Crystal & Case & Functional & Remark & Result \\
\hline
Ga substituting for Hf near the a-HfO$_{2}$/a-InGa$_{3}$Zn$_{2}$O$_{8}$ interface & d = 1.9 Å from interface 1 into a-HfO$_{2}$, local coordination 6 × O & HSE06 & one site in one model; involves a charge at which the stack's own anions bond to each other; not converged with the cell's size; this method missed its lab check & U_eff = E(q+1) + E(q−1) − 2E(q) at q = 0 -0.66 eV \\
near-interface O interstitial at Al$_{2}$SiO$_{5}$ on GaN(0001) & 1.3 Å into the GaN from interface 2, the N face, (000-1), of GaN against Al2SiO5, bonded to 4 Ga at charge +2, bonded to 3 Ga at charge -2 & HISS & one site in one model; includes a wider rearrangement of the stack; the defect moves or rebonds away from this site; its depth differs with its charge; the same calculation in HSE06 missed its lab check & U_eff = E(q+1) + E(q−1) − 2E(q) at q = +1 -0.47 eV \\